{"compound": "AuCl3", "space_group": "P21/c", "method": "rev-vdW-DF2", "mean electron effective mass [m_e]": 1.77}
{"compound": "C₆Al₂Cl₁₀N₂S₄", "space_group": "#2", "system": "[001] axis strained uniaxially by +2%", "method": "r²SCAN+D3(BJ)", "remark": "doubtful", "mean electron effective mass [m_e]": 2.31}